Compound & Symmetry & Functional & Result & experimental value \\
\hline
ScBa$_{2}$O$_{4}$ & I4/mmm & PBEsol & a-axis resistivity at 300 K 350 μΩ cm; resistivity parallel to c at 300 K 240 μΩ cm & - \\
AuPtPdTi & I-4m2 & r2SCAN & a-axis resistivity at 300 K 13 μΩ cm; resistivity parallel to c at 300 K 7.4 μΩ cm & - \\
Rh$_{6}$LaSi$_{4}$ & P-6m2 & r2SCAN & a-axis resistivity at 300 K 23 μΩ cm; resistivity parallel to c at 300 K 19 μΩ cm & - \\
Pd$_{2}$Si & Pnma & r2SCAN & a-axis resistivity at 300 K 18 μΩ cm; 300 K resistivity in the b direction 16 μΩ cm; resistivity parallel to c at 300 K 20 μΩ cm & Pd2Si (Fe2P type, P-62m): resistivity = 18.9 μΩ cm (single crystal, in the basal plane, 298 K); Pd2Si (P-62m): resistivity = 13.73 μΩ cm (single crystal, along c, 293 K) \\